Computed values

compound, functional, remark, ΔEr (each adsorbed species calculated separately) [eV]
the reaction CCCHO* + O* → CCCO* + OH* on Rh(100), r2SCAN+rVV10//rev-vdW-DF2, not checked against measurements, 0.17
reaction AlH(N(CH3)2)* → AlH* + N(CH3)2* on Al/Cu-terminated η2-CuAl(001) (axes b < c < a), r2SCAN+rVV10//rev-vdW-DF2, this method puts whole depositions too far uphill, 0.50